Calculated properties

| compound | space group | method | result |
|---|---|---|---|
| Rh2GeAs | P2_1/m | r2SCAN meta-GGA | NN Rh–As separation 2.43 angstrom; NN Rh–Ge separation 2.45 angstrom |
| NiSnAs | Pmn2_1 | r2SCAN meta-GGA | ε1 at 633 nm 2.5; imaginary part of the relative permittivity at 633 nm 32 |